Computed values

According to HSE06, Li on Ga's site next to Ti on Ga's site in beta-Ga2O3 (C2/m) (charge +1, spin 1, on the Ga site with 4 O at a mean 1.84 Å and the Ga site with 6 O at a mean 2.00 Å, about C1 symmetry, nucleus: O with 3 Ga at 1.85 to 2.01 Å, 3.93 Å from the atom with the most spin) has a ¹⁷O principal hyperfine coupling constant (smallest in magnitude) of -6.65 MHz, a ¹⁷O principal hyperfine coupling constant (middle by magnitude) of -6.76 MHz, a ¹⁷O principal hyperfine coupling constant (largest in magnitude) of -49.7 MHz and a core-polarization contribution to the ¹⁷O isotropic hyperfine coupling constant of 12.2 MHz. According to HSE06, a fluorine–niobium defect pair (F_O–Nb_Zr) in monoclinic zirconium dioxide (P21/c) (charge 0, spin 1, on the O site with 3 Zr at a mean 2.09 Å, about C1 symmetry, nucleus: O with 3 Zr at 2.13 to 2.25 Å and 1 Nb at 2.20 Å, 2.2 Å from the atom with the most spin) has a ¹⁷O principal hyperfine coupling constant (smallest in magnitude) of 1.15 MHz, a ¹⁷O principal hyperfine coupling constant (middle by magnitude) of -4.30 MHz, a ¹⁷O principal hyperfine coupling constant (largest in magnitude) of 4.30 MHz and a core-polarization contribution to the ¹⁷O isotropic hyperfine coupling constant of 1.33 MHz. According to HSE06, a tungsten–yttrium defect pair (W_Hf–Y_Hf) in baddeleyite-type hafnia (charge 0, spin 1/2, about C1 symmetry, nucleus: O with 1 W at 1.93 Å and 2 Hf at 2.16 to 2.17 Å, 1.93 Å from the atom with the most spin) has a ¹⁷O principal hyperfine coupling constant (smallest in magnitude) of 6.61 MHz, a ¹⁷O principal hyperfine coupling constant (middle by magnitude) of -7.46 MHz, a ¹⁷O principal hyperfine coupling constant (largest in magnitude) of 11.9 MHz and a core-polarization contribution to the ¹⁷O isotropic hyperfine coupling constant of 0.58 MHz. At the HSE06 level, a gallium–germanium defect pair (Ga_Si–Ge_Si) in α-quartz silicon dioxide (P3221) (charge +1, spin 1, about C1 symmetry, nucleus: O with 1 Si at 1.70 Å and 1 Ga at 1.90 Å, 2.84 Å from the atom with the most spin) shows a ¹⁷O principal hyperfine coupling constant (smallest in magnitude) of 34.6 MHz, a ¹⁷O principal hyperfine coupling constant (middle by magnitude) of 36.3 MHz, a ¹⁷O principal hyperfine coupling constant (largest in magnitude) of -144 MHz and a core-polarization contribution to the ¹⁷O isotropic hyperfine coupling constant of 50.8 MHz. At the HSE06 level, a fluorine–silicon defect pair (F_O–Si_Hf) in hafnon (hafnium orthosilicate) (charge 0, spin 1/2, about C1 symmetry, nucleus: O with 2 Si at 1.66 to 1.70 Å and 1 Hf at 2.30 Å, 1.7 Å from the atom with the most spin) shows a ¹⁷O principal hyperfine coupling constant (smallest in magnitude) of -48.2 MHz, a ¹⁷O principal hyperfine coupling constant (middle by magnitude) of -48.8 MHz, a ¹⁷O principal hyperfine coupling constant (largest in magnitude) of -70.4 MHz and a core-polarization contribution to the ¹⁷O isotropic hyperfine coupling constant of 4.78 MHz. According to HSE06, Si on Al's site in theta-Al2O3 (C2/m) (charge 0, spin 1/2, on the Al site with 4 O at a mean 1.77 Å, about C1 symmetry, nucleus: O with 1 Si at 1.69 Å and 2 Al at 1.88 to 1.92 Å, 1.69 Å from the atom with the most spin) (remark: this charge is never the stable one) has a ¹⁷O principal hyperfine coupling constant (smallest in magnitude) of -108 MHz, a ¹⁷O principal hyperfine coupling constant (middle by magnitude) of -108 MHz, a ¹⁷O principal hyperfine coupling constant (largest in magnitude) of -136 MHz and a core-polarization contribution to the ¹⁷O isotropic hyperfine coupling constant of 5.35 MHz. According to HSE06, a fluorine–tungsten defect pair (F_O–W_Hf) in ordered Hf0.5Zr0.5O2 (Pc) (polar orthorhombic phase, Hf and Zr in alternate (001) planes, charge 0, spin 3/2, on the O site with 2 Hf and 1 Zr at a mean 2.11 Å, about C1 symmetry, nucleus: O with 2 Zr at 2.12 to 2.25 Å, 1 W at 2.16 Å and 1 Hf at 2.23 Å, 2.16 Å from the atom with the most spin) has a ¹⁷O principal hyperfine coupling constant (smallest in magnitude) of 0.71 MHz, a ¹⁷O principal hyperfine coupling constant (middle by magnitude) of -3.49 MHz, a ¹⁷O principal hyperfine coupling constant (largest in magnitude) of -5.13 MHz and a core-polarization contribution to the ¹⁷O isotropic hyperfine coupling constant of 1.37 MHz. According to HSE06, Li on Zn's site next to Li on Zn's site in wurtzite ZnO (P63mc) (charge -1, spin 1/2, about C1 symmetry, nucleus: O with 3 Zn at 1.93 to 1.94 Å and 1 Li at 1.95 Å, 3.0 Å from the atom with the most spin) has a ¹⁷O principal hyperfine coupling constant (smallest in magnitude) of -0.51 MHz, a ¹⁷O principal hyperfine coupling constant (middle by magnitude) of -0.68 MHz, a ¹⁷O principal hyperfine coupling constant (largest in magnitude) of -18.9 MHz and a core-polarization contribution to the ¹⁷O isotropic hyperfine coupling constant of 5.02 MHz.